First-principles data

interstitial H near the interface of HfO2 on In-terminated InAs(001) (2.1 Å into the InAs from interface 1, the upper cation-terminated (001) face of InAs against HfO2, bonded to 1 As at charge +1, bonded to 1 In at charge -1) was studied in HISS (remark: one site in one model; one charge is only metastable; the same calculation in HSE06 missed its lab check), where its Et − Ev (+1/0), InAs equals 1.35 eV, its Et − Ev (+1/-1), InAs equals 1.21 eV and its Et − Ev (0/-1), InAs equals 1.07 eV.
an As vacancy near the interface of Al2O3 on In-terminated InAs(001) (2.0 Å into the InAs from interface 1, the upper cation-terminated (001) face of InAs against Al2O3) was studied in HISS (remark: one site in one model; one charge is only metastable; a nearby site is lower; a lower state of another sort isn't counted; includes a wider rearrangement of the stack; the defect moves or rebonds away from this site; the same calculation in HSE06 missed its lab check), where its Et − Ev (+1/0), InAs equals 1.33 eV and its Et − Ev (+1/-1), InAs equals 1.36 eV.